First-principles data

A Ga atom (neighbours O at 1.87, 1.92, 1.98, 1.99 and 2.06 Å; nearest metal In at 3.00 Å; 4.92 Å from the defect) at an O vacancy (charge +1; the missing O was bonded to 1 In, 1 Ga and 2 Zn; nearest metals Ga at 1.8 Å, In at 2.1 Å, Zn at 2.3 Å, Zn at 2.5 Å and In at 3.6 Å) in amorphous InGaZnO4 (cooled at 270 K/ps) was studied in LAK on r2SCAN geometries (remark: a learned potential made the glass; this form is never the stable one in HSE06), where its net s spin on the atom (in its PAW sphere) equals 0.004 electrons, its net p spin on the atom (in its PAW sphere) equals 0.004 electrons and its net d spin on the atom (in its PAW sphere) equals 0.001 electrons. Within LAK on r2SCAN geometries, an In atom (neighbours O at 2.05, 2.12, 2.16, 2.24, 2.25 and 2.33 Å; nearest metal Zn at 3.01 Å; 4.72 Å from the defect) at an O vacancy holding two H (charge +1; as H2; the missing O was bonded to 2 In and 2 Zn; nearest metals In at 2.1 Å, Zn at 2.3 Å, In at 2.6 Å, Zn at 3.0 Å and Ga at 3.4 Å) in non-crystalline In–Ga–Zn oxide with [In]:[Ga]:[Zn] = 1:1:2 (remark: a learned potential made the glass; it may ionize in a larger cell; this form is never the stable one in HSE06) is found to have a net s spin on the atom (in its PAW sphere) of 0.005 electrons, a net p spin on the atom (in its PAW sphere) of 0.002 electrons and a net d spin on the atom (in its PAW sphere) of 0.000 electrons. Within HSE06 on r2SCAN geometries, an O atom (neighbours Ga at 1.83 Å (which has 4 O), Ga at 1.88 Å (4 O), Ga at 1.94 Å (3 O); 2.7 Å from the defect) at an O vacancy (charge +1; the missing O was bonded to 3 Ga; nearest metals Ga at 1.8 Å, Ga at 1.9 Å, Ga at 2.9 Å, Zn at 3.7 Å and Ga at 3.7 Å) in amorphous Ga-Zn oxide (Ga:Zn = 5:1) (remark: a learned potential made the glass; this form is never the stable one in HSE06) is found to have a net s spin on the atom (in its PAW sphere) of 0.010 electrons and a net p spin on the atom (in its PAW sphere) of 0.041 electrons. An O atom (neighbours Ga at 1.84 Å (which has 4 O), Ga at 1.88 Å (4 O), Zn at 1.96 Å (5 O); H at 2.25 Å; 2.25 Å from the defect) at interstitial H (charge 0; as H on metal; nearest metals Zn at 1.6 Å, In at 2.2 Å, Ga at 2.5 Å, Ga at 3.1 Å and Ga at 3.2 Å) in amorphous In-Ga-Zn oxide (In:Ga:Zn = 1:3:2) was studied in LAK on r2SCAN geometries (remark: a learned potential made the glass; the structure isn't a minimum in HSE06; this form is never the stable one in HSE06), where its net s spin on the atom (in its PAW sphere) equals 0.002 electrons and its net p spin on the atom (in its PAW sphere) equals 0.107 electrons. Within r²SCAN, an O atom (neighbours Ga at 1.94 Å (which has 3 O), Zn at 1.98 Å (4 O), Ga at 2.08 Å (5 O), In at 2.22 Å (5 O); 2.76 Å from the defect) at an O vacancy (charge +1; the missing O was bonded to 1 Ga and 3 Zn; nearest metals Ga at 1.7 Å, Zn at 1.7 Å, Zn at 2.2 Å, Zn at 2.6 Å and Zn at 2.9 Å) in non-crystalline In–Ga–Zn oxide with [In]:[Ga]:[Zn] = 1:1:4 (remark: a learned potential made the glass; this form is never the stable one in HSE06) is found to have a net s spin on the atom (in its PAW sphere) of 0.003 electrons and a net p spin on the atom (in its PAW sphere) of 0.045 electrons. Within HSE06 on r2SCAN geometries, an O atom (neighbours Ga at 1.85 Å (which has 4 O), Zn at 1.92 Å (4 O), In at 2.08 Å (4 O); 3.16 Å from the defect) at an O vacancy holding one H (charge 0; as H on metal; the missing O was bonded to 1 In and 2 Ga; nearest metals Ga at 1.9 Å, In at 1.9 Å, Ga at 2.1 Å, Ga at 3.1 Å and Ga at 3.6 Å) in amorphous In-Ga-Zn oxide (In:Ga:Zn = 2:3:1) (remark: a learned potential made the glass; this form is never the stable one in HSE06) is found to have a net s spin on the atom (in its PAW sphere) of 0.007 electrons and a net p spin on the atom (in its PAW sphere) of 0.042 electrons. An In atom (neighbours O at 2.09, 2.15, 2.15, 2.16 and 2.24 Å; nearest metal Zn at 2.99 Å; 5.34 Å from the defect) at an O vacancy (charge +1; the missing O was bonded to 3 In and 1 Zn; nearest metals Zn at 1.8 Å, In at 2.3 Å, In at 2.5 Å, In at 2.8 Å and In at 2.9 Å) in amorphous In-Ga-Zn oxide (In:Ga:Zn = 5:1:6) was studied in LAK on r2SCAN geometries (remark: a learned potential made the glass; it may ionize in a larger cell; this form is never the stable one in HSE06), where its net s spin on the atom (in its PAW sphere) equals 0.003 electrons, its net p spin on the atom (in its PAW sphere) equals 0.002 electrons and its net d spin on the atom (in its PAW sphere) equals 0.001 electrons. A Zn atom (neighbours O at 1.96, 2.01 and 2.06 Å; nearest metal Zn at 2.77 Å; 3.25 Å from the defect) with the most spin in its sphere at an O vacancy holding one H (charge 0; as H on metal; the missing O was bonded to 4 Zn; nearest metals Zn at 1.8 Å, Zn at 1.8 Å, Zn at 2.2 Å, Zn at 2.7 Å and Zn at 3.3 Å) in amorphous Ga-Zn-O with Ga:Zn = 1:5 was studied in LAK on r2SCAN geometries (remark: a learned potential made the glass; it may ionize in a larger cell; this form is never the stable one in HSE06), where its net s spin on the atom (in its PAW sphere) equals 0.088 electrons, its net p spin on the atom (in its PAW sphere) equals 0.063 electrons and its net d spin on the atom (in its PAW sphere) equals 0.002 electrons.